According to r2SCAN+rVV10, F6 Pt1 Ta1 (C2/m) (-3.6% biaxial strain in the (100) plane) has a V/N of 14 Å³/atom. According to PBEsol+D3(BJ), Cd1 K1 O2 Rb1 (I4mm) (-1.5% biaxial strain in the (001) plane) has a conduction-band effective mass of 0.66 mₑ. According to GFN1-xTB (tight binding), C1 Ge7 Si2 (R3m) (at 12 GPa) has an electronic DOS in a window of about ±0.2 eV centered on the Fermi energy of 0.104 states/eV per atom. According to WC, C1 N1 Nb2 V2 (P3m1) (remark: doubtful: it includes the strain energy of another functional's geometry) has a formation energy from the elements of -0.7 eV atom⁻¹.